DFT results

| compound | symmetry | system | method | result |
|---|---|---|---|---|
| C5Ti3VW | R3m | neutral C vacancy defect (Va_C) (site 1 of 5), pure-element reservoirs, 40-atom supercell | SevenNet-0 (machine-learned potential) | formation enthalpy -0.13 eV |
| B4Co5La2 | Fmmm | substitutional Pt impurity at the Co site (Pt_Co) (site 1 of 3), substitution level 1/15 | MS-PBEl | average DOS within approximately ±0.4 eV of the Fermi level 0.464 states/eV per atom |